Computed values

formula & symmetry & system & method & remark & surface energy [J/m²] \\
\hline
NiCuAl2 & Fm-3m & (111) surface, no spin & r²SCAN & - & 1.72 \\
(10$\bar{1}$1) HfTa$_8$Pt$_8$AuGa$_9$ surface & #157 & - & r²SCAN & may be polar & 2.46 \\
PbLa2S4 & I-42d & (211) surface & r²SCAN & - & 0.62 \\
Hf2Ta6MoSn3 & Cccm & (111) surface & r²SCAN & - & 2.02 \\
Cu6BeAl & Fm-3m & (111) surface & r²SCAN & - & 1.53 \\
(10$\bar{1}$0) YTc$_2$ surface & #194 & - & r²SCAN & - & 1.76 \\
(111) MnGeO$_4$ surface & #13 & - & r²SCAN & - & 1.26 \\
YbCo2Al9 & P6/mmm & (10-10) surface, no spin & r²SCAN & - & 1.35 \\